Calculated properties

With r2SCAN, we obtain for orthorhombic BiAlGe6O16 (space group Pmmn) a formation energy of -1.81 eV per atom. With r2SCAN, we obtain for orthorhombic Sc2TiV5Mo4B8C4 (space group Cmmm) a formation energy of -0.69 eV per atom. Calculations on tetragonal ZnS (space group P4_2/mnm) with r2SCAN yield a formation energy of -0.93 eV per atom. Experiment gives ZnS (phase not stated) a formation enthalpy of -205.98 kJ/mol (298.15 K). Calculations on monoclinic Hg4InGa7O16 (space group C2/m) with r2SCAN+rVV10 yield a formation energy of -1.60 eV per atom. With r2SCAN, we obtain for Hf6ZnAl2 (space group I4/mmm) a formation energy of -0.25 eV per atom. With r2SCAN, we obtain for tetragonal LaRuSi (space group P4/nmm) a formation energy of -0.85 eV per atom. With r2SCAN, we obtain for orthorhombic LuMo2SiC (space group Cmcm) a formation energy of -0.44 eV per atom. With r2SCAN, we obtain for rhombohedral Cd2In3Sn3O12 (space group R3) a formation energy of -1.68 eV per atom. With r2SCAN, we obtain for tetragonal Ba2Mn3Sb2O2 (space group I4/mmm) a formation energy of -1.50 eV per atom. With r2SCAN, we obtain for cubic Bi2Ir2O7 (space group Fd-3m) a formation energy of -1.11 eV per atom. With r2SCAN, we obtain for Ba2TiO4 (space group P6222) a formation energy of -3.18 eV per atom. In experiments on Ba2TiO4 (monoclinic, P21/c), the formation enthalpy is -2233.4 kJ/mol (298 K). Calculations on trigonal TaVC (space group P3m1) with r2SCAN yield a formation energy of -0.58 eV per atom.